DFT results

compound & space group & case & theory & remark & result \\
\hline
WPtRu & #129 & - & PBEsol & - & average DOS within approximately ±0.2 eV of the Fermi level 0.605 states/eV per atom; G_H 134.8 GPa; VRH Young's modulus 352.8 GPa; C11 616.9 GPa; C12 84.46 GPa; C13 212.1 GPa \\
NiAu2CuSn2 & #71 & - & AM05 & - & average DOS within approximately ±0.2 eV of the Fermi level 0.442 states/eV per atom \\
Hf2ZrSe4Te2 & #156 & - & PBEsol & - & average DOS within approximately ±0.2 eV of the Fermi level 0.213 states/eV per atom \\
Na2NiZnO4 & P2/m & -1.2% uniaxial strain along [100] & vdW-DF-C09 & - & average DOS within approximately ±0.2 eV of the Fermi level 0.337 states/eV per atom \\
Cu2SnTe3 & Imm2 & - & PBEsol+D3 & - & average DOS within approximately ±0.2 eV of the Fermi level 0.143 states/eV per atom \\
CoPt2 & #71 & lattice parameters set to RhPt2 values & r²SCAN & - & average DOS within approximately ±0.2 eV of the Fermi level 0.705 states/eV per atom; average band velocity magnitude at E_F 4.556 10⁵ m/s; spin polarisation near the Fermi level -31.93 %; maximum local spin moment 2.262 μ_B \\
W2CoPt & Pmm2 & - & AM05 & - & average DOS within approximately ±0.2 eV of the Fermi level 0.575 states/eV per atom; average band velocity magnitude at E_F 4.492 10⁵ m/s \\
Fe2RuGa3 & #123 & - & r²SCAN & doubtful: it relaxed to a cell whose proportions differ from the given one's by over 8% & average DOS within approximately ±0.2 eV of the Fermi level 0.589 states/eV per atom; spin polarisation near the Fermi level -51.01 %; G_H 34.48 GPa; VRH Young's modulus 96.35 GPa; C11 187.0 GPa; C12 152.3 GPa \\